DFT results

HfZrN$_2$ (#123) / WC / formation energy from the elements: -1.9 eV per atom
SnGe2Te3 (Immm) / MS2 (remark: doubtful: it includes the strain energy of another functional's geometry) / formation energy from the elements: -0.1 eV per atom
Hf$_3$N$_4$ (#227) / PET-OMat-S (machine-learned potential) / formation energy from the elements: -1.7 eV per atom
ZrSiC$_2$ (#156) / r²SCAN (remark: doubtful: it includes the strain energy of another functional's geometry) / formation energy from the elements: -0.2 eV per atom